Computed values

compound	space group	system	method	remark	result
InZnScY	F-43m	-	r²SCAN+SOC	-	density of states within about 0.4 eV of the Fermi level 0.616 states/eV per atom
InBi2	P6/mmm	-0.8% uniaxial strain along [1-100]	r²SCAN	-	volume 31.3 Å³/atom
CHP5O3	Cc	-	HSE06+D3	-	mean electron mass 0.85 m_e
YbBiO4	I41/amd	-	PBEsol	-	mean electron mass 0.17 m_e
Ca4Bi2O	I4/mmm	+3.6% shear strain between [001] and [100]	HSE06	-	calculated smallest direct gap 1.806 eV; hole mass (harmonic mean over directions) 0.224 m_e; energy relative to the unstrained cell 2.937 meV/atom; shear stress 0.975 GPa
Ni4CoFe	C2/m	-	PBEsol+DMFT	-	calculated band gap 0.00 eV
Ge4RuP4	P1	-2.25% uniaxial strain along [100]	B3LYP	-	calculated band gap 2.41 eV
HfNi2Si2	I4/mmm	-0.5% uniaxial strain along [110]	r²SCAN	-	lattice constant a 3.714 Å; lattice constant c 9.630 Å; density 8.803 g/cm³; mean distance to the nearest neighbour 2.367 Å; shortest distance from Si to its first shell of neighbours 2.244 Å; longest distance from Si to its first shell of neighbours 2.295 Å
Pt2TaSe4Te2	Cm	-	rev-vdW-DF2	doubtful: the average over energy may be far from the value at the Fermi level itself, and can even change the other way	density of states within about 0.2 eV of the Fermi level 0.458 states/eV per atom
SnIn3Ag12	P4/mmm	-	HSE06	-	energy of formation -0.05 eV/atom
Y3O4Br	P4/mmm	-	HSE06	-	volume 17.3 Å³/atom
In7AlN4P4	P3m1	-	HSE06	-	calculated band gap 0.00 eV
PbCd3Te4	R3m	-	PET-OMAD-S (machine-learned potential)	without LO-TO splitting	top optical phonon 152 cm-1
Ag5Ta	C2/m	-	PBEsol	-	volume 16.7 Å³/atom
Pd7CoB4	Amm2	-	PET-OMat-S (machine-learned potential)	-	volume 11.6 Å³/atom
Pt3C	P6_322	-	LDA	-	volume 12.9 Å³/atom
NiCo2SrF8	P2/m	-	SOGGA	not the ground state; doubtful: it includes the strain energy of another functional's geometry	energy of formation -2.09 eV/atom
Ruddlesden–Popper Ru2Sr3O7	I4/mmm	+1% biaxial strain in the (110) plane	HISS	-	largest spin moment on one atom 1.309 μB
Ag2ScO4	I4_1/a	-	r²SCAN	-	volume 11.6 Å³/atom
InCuSb	I4mm	-	RPA@r²SCAN	-	energy of formation 0.14 eV/atom
Hf3Ti2O10	R-3m	-	PBEsol	-	energy of formation -3.28 eV/atom
CuSnCd2O4	Imm2	-	rev-vdW-DF2	-	energy of formation -0.92 eV/atom
SnPbTe2	P-1	C2/m order	r²SCAN	-	lattice constant a 4.563 Å; lattice constant b 7.893 Å; lattice constant c 7.917 Å; density 7.179 g/cm³; mean distance to the nearest neighbour 3.206 Å
Cd2CuC10N4O8H14Cl4	P-1	-	r²SCAN+rVV10	-	largest spin moment on one atom 0.691 μB